First-principles data

[r2SCAN meta-GGA] Ag2HgSnTe2S2 (C2): bulk modulus = 44 GPa
[r²SCAN+rVV10] ZnBeSi2N4 (#7), (1 0 0) slab: surface energy per unit area = 2.55 J m-2
[r2SCAN meta-GGA] Cu4Al3 (#6): crystallographic density Dx = 5.98 g/cc, energy relative to the most stable decomposition products = 18 meV per atom, E_coh = 3.98 eV/atom, DOS(EF) = 0.20 per eV per atom [measured: Cu4Al3 (ζ): density = 5.6 g/cm³]
[HSE06 hybrid DFT] Rb2SbBr5 (#107): theoretical electronic band gap = 3.41 eV
[HSE06 hybrid DFT] YTa(AsO4)2(SeO4) (#9): theoretical smallest direct gap = 4.91 eV, theoretical SOC-corrected band gap = 4.88 eV
[r2SCAN meta-GGA] HfTi4N6 (#63), (0 0 1) slab: work function = 4.18 eV
[band alignment in G0W0 (on r²SCAN's bands)] Bi3O2S3 (#139), (0 0 1) slab: E_vac − E_VBM at the G0W0 level = 5.42 eV, E_vac − E_CBM (G0W0, most stable face) = 4.43 eV
[r²SCAN+rVV10] PdThTe2 (P3m1): net magnetization = 0.00 μB/atom
[band alignment in G0W0 (on r²SCAN's bands)] Ba2Ta2O7 (#63), (0 1 0) slab, atoms: as cut: E_vac − E_VBM at the G0W0 level = 6.93 eV, electron affinity from one-shot GW = 2.00 eV
[r²SCAN+rVV10] ScAlB4 (Cmmm): modulus of rigidity (G) = 157 GPa, E-modulus = 371 GPa
[r2SCAN meta-GGA] PaPt3 (#194): crystallographic density Dx = 18.85 g/cc, energy relative to the most stable decomposition products = -78 meV per atom, E_coh = 6.91 eV/atom, DOS(EF) = 0.43 per eV per atom
[r2SCAN meta-GGA] Ba5SrTa36O96 (#5): net magnetization = 0.00 μB/atom
[HSE06 hybrid DFT] MgV3O9 (#15): theoretical smallest direct gap = 1.17 eV
[HSE06 hybrid DFT] CaTiN2 (#129): theoretical smallest direct gap = 1.94 eV
[r2SCAN meta-GGA] PtZnGe (#216): crystallographic density Dx = 10.68 g/cc, energy relative to the most stable decomposition products = 31 meV per atom, E_coh = 4.07 eV/atom, DOS(EF) = 0.39 per eV per atom
[r²SCAN+rVV10] K2In2Sb3 (P21/c): modulus of rigidity (G) = 13 GPa, E-modulus = 33 GPa